Q: What does ωB97X-D3(BJ) give for gaseous Mn(SiH3)(CO)5⁻ (doublet, anion of: pentacarbonyl(silyl)manganese)?
A: The interatomic distance d(Mn-Si) is 2.350 Å, the shortest distance from the central manganese atom to a ligand carbon atom is 1.789 Å, the largest Mn–C separation between centre and ligand is 2.344 Å, the θ_min(C–Mn–C) is 82 deg, the widest angle at manganese between two Mn–C bonds is 176 deg and the smallest C–Mn–Si bond angle is 82 deg.